Simulation summary

chromium sulfide bromide (001) [Pmmn] on a calcium oxide (100) [Fm-3m] substrate by r2SCAN+rVV10 → work of separation 0.310 J/m², shortest distance across 3.21 Å, interface dipole 0.749 eV
Fm-3m Cu(110) on Fm-3m PbF2(110), fit 3 by r2SCAN+rVV10 (remark: this method failed a lab check: work of separation) → work of separation 0.673 J/m²